Simulation summary

crystal & symmetry & system & functional & result \\
\hline
Sr3CdF8 & Pm-3m & on the lattice of Ca3CdF8 & PBE & average nearest-neighbour interatomic distance 2.347 Å; average distance from the Sr site to its 8 nearest neighbors 2.407 Å \\
GeSb$_{2}$Te$_{4}$ & R3m & under biaxial strain of +3% in the (0001) plane, other dimensions fixed & rev-vdW-DF2 & average nearest-neighbour interatomic distance 3.031 Å; d$_{min}$(Sb–first shell) 3.050 Å; distance from Sb to its farthest first-shell neighbor 3.248 Å \\
Pb$_{3}$HfZr$_{2}$S$_{9}$ & Cmmm & fixed Pb$_{3}$HfTi$_{2}$S$_{9}$ cell & r2SCAN & average nearest-neighbour interatomic distance 2.524 Å; average distance from the Zr site to its 6 nearest neighbors 2.451 Å \\
Pt3CdO6 & Cmmm & on the lattice of Pt3ZnO6 & r2SCAN & average nearest-neighbour interatomic distance 2.004 Å; average distance from the Cd site to its 8 nearest neighbors 2.351 Å \\
Tl$_{3}$NbS$_{2}$Se$_{2}$ & Fmm2 & under biaxial strain of -3.6% in the (001) plane, other dimensions fixed & PBEsol & average nearest-neighbour interatomic distance 2.569 Å; d$_{min}$(Tl–first shell) 2.972 Å; distance from Tl to its farthest first-shell neighbor 3.924 Å \\
Cs2Pb2ClBr5 & Fmm2 & -2.4% biaxial strain in the (010) plane, other dimensions held & PBEsol & average nearest-neighbour interatomic distance 2.997 Å; d$_{min}$(Br–first shell) 2.918 Å; distance from Br to its farthest first-shell neighbor 2.976 Å \\
CdZn5O6 & R3 & on the lattice of MgZn5O6 & PBEsol & average nearest-neighbour interatomic distance 1.955 Å; average distance from the Cd site to its 4 nearest neighbors 2.147 Å \\
alpha-LiH$_{2}$N & I$\bar{4}$ & shear strain of +0.75% between the [001] and [110] directions & PBEsol & average nearest-neighbour interatomic distance 1.295 Å; d$_{min}$(H–first shell) 1.036 Å; distance from H to its farthest first-shell neighbor 1.038 Å \\
WSe$_{2}$ & - & two-dimensional (2D) nanosheet, biaxially strained in plane by +2% & PBE & average nearest-neighbour interatomic distance 2.562 Å; vertical distance between the top and bottom atoms 3.313 Å; d$_{min}$(Se–first shell) 2.562 Å; distance from Se to its farthest first-shell neighbor 2.562 Å \\
Sn2Pb2S3Te & - & sheet & rev-vdW-DF2 & average nearest-neighbour interatomic distance 2.721 Å; vertical distance between the top and bottom atoms 8.675 Å; lattice parameter a 4.252 Å; b lattice parameter 4.422 Å; first-shell ⟨d⟩ at the Pb site 2.822 Å \\
NbW$_{2}$MoSe$_{8}$ & P$\bar{6}$m2 & under biaxial strain of -4.5% in the (0001) plane, other dimensions fixed & PBE+D3(BJ) & average nearest-neighbour interatomic distance 2.521 Å; d$_{min}$(Se–first shell) 2.505 Å; distance from Se to its farthest first-shell neighbor 2.552 Å \\
CoNiAl$_{2}$ & P2$_{1}$ & uniaxial [100] strain of -3%, laterally clamped & r2SCAN & average nearest-neighbour interatomic distance 2.351 Å; d$_{min}$(Al–first shell) 2.338 Å; distance from Al to its farthest first-shell neighbor 2.855 Å \\